First-principles data

According to mBEEF, a neutral Pt-on-Sn antisite defect in half-Heusler MgPtSn (24-site supercell, all Δμ = 0 relative to the elemental phases) (remark: doubtful: it includes the strain energy of another functional's geometry) has a formation energy of 1.46 eV.
At the DFT (PBEsol) level, Mg3InLa2PtLi (space group Cm, no. 8) shows a density of states within about 0.4 eV of the Fermi level of 0.649 states/eV per atom.
At the WC level, I at the Se position in La3BiSe2 (space group P-3m1, no. 164) (site fraction 1/8) shows a density of states within about 0.4 eV of the Fermi level of 0.538 states/eV per atom.
According to HSE06 hybrid DFT, the (001) surface of V5Al2 (space group C2/m) (19.9 Å film) has a work function of 3.51 eV.